DFT results

We ran r2SCAN on F6HgK2Na in P2_1/c and found that its mean Bader basin volume (K) is 19.4 Å³, its mean Bader basin volume (Na) is 7.8 Å³, its mean Bader basin volume (Hg) is 15.6 Å³ and its mean Bader basin volume (F) is 16.4 Å³.
When CsInO in Cmce is calculated with r2SCAN+rVV10, the mean Bader basin volume (Cs) is 34.2 Å³, the mean Bader basin volume (In) is 28.2 Å³ and the mean Bader basin volume (O) is 16.3 Å³.
When TiW3P4 in Pm is calculated with r2SCAN, the mean Bader basin volume (Ti) is 9.2 Å³, the mean Bader basin volume (W) is 14.1 Å³ and the mean Bader basin volume (P) is 16.6 Å³.
When C22H30O4S2Si2 in P-1 is calculated with r2SCAN+rVV10, the mean Bader basin volume (H) is 6.5 Å³, the mean Bader basin volume (Si) is 4.5 Å³, the mean Bader basin volume (C) is 13.0 Å³, the mean Bader basin volume (O) is 18.2 Å³ and the mean Bader basin volume (S) is 6.9 Å³.
We ran r2SCAN on NiSn6Sr2 in Amm2 and found that its mean Bader basin volume (Sr) is 20.2 Å³, its mean Bader basin volume (Ni) is 17.8 Å³ and its mean Bader basin volume (Sn) is 32.4 Å³.
We ran r2SCAN on AlCuNb in I4mm and found that its mean Bader basin volume (Nb) is 16.7 Å³, its mean Bader basin volume (Cu) is 16.5 Å³ and its mean Bader basin volume (Al) is 10.8 Å³.
We ran r2SCAN on PdPt2AuO6 in Cmmm and found that its mean Bader basin volume (Pd) is 15.7 Å³, its mean Bader basin volume (Pt) is 12.9 Å³, its mean Bader basin volume (Au) is 16.5 Å³ and its mean Bader basin volume (O) is 9.9 Å³.
We ran r2SCAN on RhSc3Te2Zr3 in P-62m and found that its mean Bader basin volume (Sc) is 13.4 Å³, its mean Bader basin volume (Zr) is 20.0 Å³, its mean Bader basin volume (Rh) is 29.5 Å³ and its mean Bader basin volume (Te) is 34.1 Å³.